First-principles data

Task: estimate the hybrid DFT (HSE06) result for the B–Ca complex (B_Al–Ca_Al) in wurtzite aluminum nitride (in its lowest form at each charge) (remark: not checked against measurements).
Answer: V_rel (q = -1, EF = VBM) 6.4 Å^3, relaxation volume for q = -1, EF at the CBM -0.6 Å^3, formation energy shift per percent of tensile biaxial (001) strain, q = -1, at EF = EV -340 meV/%, dE_f/dε for uniaxial stress ∥ [100] (ε > 0 in tension, q = -1, EF = E_VBM, min. over orientations) -168 meV/% and max ∂E_form/∂ε for [100] uniaxial stress, tension positive, maximum taken over orientations, charge state q = -1, εF = VBM -26 meV/%

Q: What does RPBE//rev-vdW-DF2 give for the dissociation of adsorbed CH2C(O)CHC(O)O into adsorbed CH2C(O)CHCO and O on Rh(100) (remark: not checked against measurements)?
A: The reaction energy E_rxn, non-interacting separate adsorbates is 0.00 eV.

Q: What does r2SCAN+rVV10//rev-vdW-DF2 give for the dissociation of adsorbed SiH2I2 into adsorbed SiHI2 and adsorbed H on the Si-terminated (011) surface of IrSi (b < a < c setting) precovered with 19.1 Ir per nm² (1.57 nm² cell) (remark: the same calculation in rev-vdW-DF2 missed its lab check on clean surfaces' barriers; the surface itself rearranges; an adsorbed state may be short-lived; the saddle has no imaginary mode on a rigid slab)?
A: The reverse activation barrier from the separately adsorbed products is 2.27 eV.

Task: estimate the harmonic transition-state theory on rev-vdW-DF2 result for the reaction HI* → H* + I* on Mo(110) precovered with 2.3 acac per nm² (1.75 nm² cell, acac: acetylacetonate) (remark: this method missed its lab check on clean surfaces' barriers; the layer rearranges into a higher form than its reference, and a lower one may exist; the layer has a lower arrangement that the search missed; the saddle is mainly another motion than the bond's breaking).
Answer: log₁₀(k_−1/s⁻¹), reverse step, per site with θ = 1 for each reacting adsorbate, T = 300 °C -13.2

Q: What does DFT (r2SCAN) give for the C–vacancy complex (C_O–Va_O) in corundum (alumina) (charge -1, C1 symmetry, atom: the defect's C, with 4 Al as neighbours)?
A: The highest local vibrational mode (LVM) frequency with only this atom allowed to move is 982 cm-1, the second-highest vibrational wavenumber from the single-atom partial Hessian (all other atoms frozen) is 813 cm-1 and the ν̃_E (softest axis, all other atoms fixed) is 588 cm-1.

Task: estimate the HSE06-D3(BJ)//r2SCAN+rVV10 result for the reaction O-Pd(acac)* + N2H4 → O-Pd(NHNH2)* + Hacac (co-reactant's ligand exchange; following O-H* + Pd(acac)2 → O-Pd(acac)* + Hacac; the grafted Pd is bonded to one O and one OH of the surface) on α-cristobalite SiO2(101) at a hydroxyl coverage of 4.9 nm⁻² (one OH per silanol Si) (1.63 nm² cell) (remark: its electronic state is in doubt).
Answer: computed HOMO–LUMO gap of the thin slab after reaction (including surface states, any gaseous by-product removed) 2.48 eV, E_HOMO − E_vac of the slab after the reaction step with any gaseous product removed -6.05 eV and E_LUMO − E_vac of the slab after reaction, with any gaseous byproduct removed -3.56 eV

Q: What does HSE06 at r2SCAN's lattice give for B on Mg's site next to Ti on Mg's site in MgO in Fm-3m (charge -1, Cs symmetry)?
A: The boron–oxygen bond distance in the defect center is 1.347 Å.

Task: estimate the harmonic transition-state theory on RPBE//rev-vdW-DF2 result for Al(CH3)3I_ads + Cu_ads → Al(CH3)2I_ads + Cu(CH3)_ads on the θ-CuAl2(101) surface terminated by both Al and Cu (remark: an adsorbate has partly split; the saddle is only one stage's, and another may be higher; DFT didn't follow the whole path).
Answer: log₁₀(k_−1/s⁻¹), reverse step, per site with θ = 1 for each reacting adsorbate, T = 300 °C 7.2

Task: estimate the HSE06 on r2SCAN geometries result for a Zn atom (bonded to 4 O; 3.85 Å from the defect) at an O vacancy holding two H (charge +2; as one H on metal and a hydroxyl; the missing O was bonded to 2 Ga and 1 Zn; nearest metals Ga at 1.8 Å, Ga at 1.9 Å, Zn at 2.6 Å, Zn at 3.2 Å and Ga at 3.4 Å) in amorphous phase of In-Ga-Zn-O with 1:3:6 cation stoichiometry (remark: such values missed their lab check; a learned potential made the glass).
Answer: ⁶⁷Zn quadrupolar coupling constant C_Q 16.4 MHz

Task: estimate the HSE06-D3(BJ) on r2SCAN+rVV10 geometries result for one CH4 molecule on free-standing monolayer h-BN with a triangular 16-atom hole (ten B and six N) whose 12 rim atoms are replaced by O (the relaxed defect's two sides differ, and one is called the upper) (remark: r2SCAN+rVV10 missed its lab check on the few such cases measured).
Answer: E_ads in the upper-side physisorption well (negative = bound) -0.112 eV

Q: What does DFT (r2SCAN) give for an O atom (bonded to 4 Zn at 1.93 to 1.99 Å) in amorphous In-Zn oxide (In:Zn = 1:5) (defect-free, quenched sample 5) (remark: such values missed their lab check; a learned potential made the glass)?
A: The ¹⁷O C_Q is -2.28 MHz and the quadrupolar asymmetry is 0.23.

Q: What does DD-r2SCAN + one-dimensional multiphonon theory with HSE06 coupling give for C on O's site next to Si on Hf's site in monoclinic HfO2 in P21/c (on the O site with 4 Hf neighbours at a mean 2.20 Å, net spin 0 μB at charge 0 and 1 μB at charge -1) (remark: it has rearranged away from the named sites; one charge is never the lowest (negative U); a lower electronic state was found; one vibration describes it poorly; the carrier changes its orbital on the way; from an extrapolated curve; near or past the s-wave limit, so it only shows fast capture; such values missed their lab check badly, and real capture can be far faster)?
A: The σn(T = 300 K) for direct multiphonon capture of an electron at a defect of charge 0 is 3.3e-14 cm².